Computed values

According to HSE, Fe substituting for Ti in NiAs-type TiSe [P63/mmc] (1 in 18) (remark: doubtful: it includes the strain energy of another functional's geometry) has an energy of substitution of -1.52 eV.